Calculated properties

Within GFN1-xTB (tight binding), SnSi5 (P3m1, No. 156) (applied [0001]–[11-20] shear of +1.2%) is found to have an energy relative to the unstrained structure of 0.321 meV atom⁻¹ and a shear stress τ of 0.367 GPa.
Within PBEsol, Na4TiP2O9 (Cmme, No. 67) (applied [010]–[100] shear of +6.75%) is found to have an energy relative to the unstrained structure of 3.405 meV atom⁻¹ and a shear stress τ of 1.611 GPa.
InGaSSe (P-3m1) (+3.6% biaxial strain in the (0001) plane) was studied in PET-MAD-S 1.6+D3(BJ) (machine-learned potential), where its energy relative to the unstrained structure equals 19.23 meV atom⁻¹ and its half-trace of the in-plane stress tensor (compression negative) equals 3.173 GPa.
Ga4Te2SeS (P3m1, No. 156) (+1.2% (0001) biaxial strain) was studied in PBE+D3(BJ), where its energy relative to the unstrained structure equals 2.094 meV atom⁻¹ and its half-trace of the in-plane stress tensor (compression negative) equals 1.042 GPa.
Zn6SeS2Te3 (P31m, No. 157) (-0.8% (0001) biaxial strain) was studied in Stillinger-Weber (force field), where its energy relative to the unstrained structure equals 2.050 meV atom⁻¹ and its half-trace of the in-plane stress tensor (compression negative) equals -1.655 GPa.
SiGe (Pmma, No. 51) (+1.2% (100) biaxial strain) was studied in MACE-MPA-0 (machine-learned potential), where its energy relative to the unstrained structure equals 3.092 meV atom⁻¹ and its half-trace of the in-plane stress tensor (compression negative) equals 1.868 GPa.
Within PET-OMat-S (machine-learned potential), CuAgBr2 (R3m, No. 160) (uniaxial ε_[0001] = -3%, ε_⊥ = 0) is found to have an energy relative to the unstrained structure of 4.559 meV atom⁻¹ and a longitudinal stress in uniaxial tension (+) or compression (−) of -1.838 GPa.
CSi3 (P3m1, No. 156) (-1% (0001) biaxial strain) was studied in Tersoff (force field), where its energy relative to the unstrained structure equals 1.531 meV atom⁻¹ and its half-trace of the in-plane stress tensor (compression negative) equals -1.708 GPa.
Within LDA, Al3NPAs (P3m1, No. 156) (uniaxially strained by +1.2% along [0001]) is found to have an energy relative to the unstrained structure of 1.366 meV atom⁻¹ and a longitudinal stress in uniaxial tension (+) or compression (−) of 1.960 GPa.
Sr2HfTiO6 (Pmm2) (+3% biaxial strain in the (010) plane, other dimensions held) was studied in r²SCAN, where its energy relative to the unstrained structure equals 23.81 meV atom⁻¹ and its half-trace of the in-plane stress tensor (compression negative) equals 9.197 GPa.
Within r²SCAN, kesterite-type CZGeSe (-4.5% (100) biaxial strain) is found to have an energy relative to the unstrained structure of 24.96 meV atom⁻¹ and a half-trace of the in-plane stress tensor (compression negative) of -4.215 GPa.
Na3AlCSe (Ima2, No. 46) (-2% (001) biaxial strain) was studied in MACE-MPA-0 (machine-learned potential), where its energy relative to the unstrained structure equals 3.133 meV atom⁻¹ and its half-trace of the in-plane stress tensor (compression negative) equals -1.272 GPa.
anatase hafnium dioxide (biaxially strained by +1% in the (001) plane, cell otherwise fixed) was studied in vdW-DF, where its energy relative to the unstrained structure equals 3.993 meV atom⁻¹ and its half-trace of the in-plane stress tensor (compression negative) equals 4.149 GPa.
monoclinic indium digermanate (+1.5% (001) biaxial strain) was studied in PET-OMat-S (machine-learned potential), where its energy relative to the unstrained structure equals 3.109 meV atom⁻¹ and its half-trace of the in-plane stress tensor (compression negative) equals 2.409 GPa.
Within MACE-MPA-0+D3(BJ) (machine-learned potential), a 2D sheet of In2Ga2Se3Te (biaxial strain ε_∥ = +1.5%) is found to have an energy relative to the unstrained structure of 3.456 meV atom⁻¹ and an average in-plane stress (tensile positive) of 1.045 N/m.
Within PET-OMat-S (machine-learned potential), HfAuGa (P-6m2) (+4.5% biaxial strain in the (0001) plane, other dimensions held) is found to have an energy relative to the unstrained structure of 64.73 meV atom⁻¹ and a half-trace of the in-plane stress tensor (compression negative) of 11.16 GPa.
Within PET-OMat-S (machine-learned potential), CdHgBe2S4 (P3m1, No. 156) (uniaxially strained by +1.5% along [0001]) is found to have an energy relative to the unstrained structure of 1.741 meV atom⁻¹ and a longitudinal stress in uniaxial tension (+) or compression (−) of 1.913 GPa.
luzonite-type InGa3As4 (biaxially strained by +2.4% in the (001) plane, cell otherwise fixed) was studied in PET-OMAD-S+D3(BJ) (machine-learned potential), where its energy relative to the unstrained structure equals 11.53 meV atom⁻¹ and its half-trace of the in-plane stress tensor (compression negative) equals 3.110 GPa.
Within PET-MAD-S 1.6 (machine-learned potential), Ba2ZrTiO6 (P4/mmm, No. 123) (-1% (110) biaxial strain) is found to have an energy relative to the unstrained structure of 3.040 meV atom⁻¹ and a half-trace of the in-plane stress tensor (compression negative) of -3.609 GPa.
Within PBE, CuGaI4 (I-4) (+1.5% biaxial strain in the (001) plane) is found to have an energy relative to the unstrained structure of 0.571 meV atom⁻¹ and a half-trace of the in-plane stress tensor (compression negative) of 0.078 GPa.
LaCuSTe (P2_1/c, No. 14) (-1.5% (010) biaxial strain) was studied in CHGNet 0.3.0 (machine-learned potential), where its energy relative to the unstrained structure equals 1.592 meV atom⁻¹ and its half-trace of the in-plane stress tensor (compression negative) equals -0.701 GPa.
SnSi2O6 (C222, No. 21) (+4.5% (001) biaxial strain) was studied in PBEsol, where its energy relative to the unstrained structure equals 17.55 meV atom⁻¹ and its half-trace of the in-plane stress tensor (compression negative) equals 3.958 GPa.
Within PET-OMat-S (machine-learned potential), Ag2NiGeO4 (Pmm2, No. 25) (+1% (001) biaxial strain) (remark: doubtful: it relaxed to a cell whose proportions differ from the given one's by over 8%) is found to have an energy relative to the unstrained structure of 1.625 meV atom⁻¹ and a half-trace of the in-plane stress tensor (compression negative) of 2.190 GPa.
Within SevenNet-l3i5 (machine-learned potential), Hf2SnSiO8 (I-4m2) (+1% biaxial strain in the (001) plane) is found to have an energy relative to the unstrained structure of 2.518 meV atom⁻¹ and a half-trace of the in-plane stress tensor (compression negative) of 3.251 GPa.